Calculated properties

[HSE06] Mg4PdSn (space group I422): E_f = -0.35 eV/atom
[rVV10] tetragonal SnO, -1% axial strain in the [110] direction: lowest ω_opt(Γ) (< 0 if imaginary) = 107.7 cm^-1
[PBEsol on HSE06 bands + spin-orbit coupling] chalcopyrite BeSiAs2 (space group I-42d): orientation-averaged electron mobility at 300 K = 512.3 cm² V⁻¹ s⁻¹, mobility of electrons within the basal plane at T = 300 K = 490.1 cm² V⁻¹ s⁻¹, electron mobility along the c axis at 300 K = 556.7 cm² V⁻¹ s⁻¹, p-type carrier mobility at 300 K (orientational average) = 645.4 cm² V⁻¹ s⁻¹, μ_h,ab (300 K) = 660.4 cm² V⁻¹ s⁻¹, μ_h,c (300 K) = 615.4 cm² V⁻¹ s⁻¹
[r²SCAN] cubic AlCdIrTi (space group F-43m): average electron effective mass = 1.62 m_e
[MS-PBEl] trigonal AlSiO3 (space group P-31m): m_h* (harmonic average over directions) = 0.852 m_e
[SevenNet-0 (machine-learned potential)] CrB-type NbB (space group Cmcm): lowest ω_opt(Γ) (< 0 if imaginary) = 131.0 cm^-1
[SevenNet-l3i5 (machine-learned potential)] Ba2MoO4 (space group I4/mmm) (remark: without LO-TO splitting): highest Γ-point phonon frequency = 527 cm^-1
[GW (G0W0@r2SCAN)] trigonal Zn7HgS6Te2 (space group P3m1), (0001) in-plane biaxial strain of +3%: calculated min. direct gap = 1.312 eV